DFT results

RPBE predicts that the NaAu2(111) surface (space group Fd-3m) has a barrier to splitting gaseous NH3 in RPBE of 1.12 eV, a barrier to splitting adsorbed NH3 in RPBE of 1.54 eV, a transition-state energy for splitting NH3 in RPBE of 1.12 eV, an adsorption energy of whole NH3 in RPBE of -0.42 eV and an energy of NH3's fragments side by side in RPBE of 0.35 eV.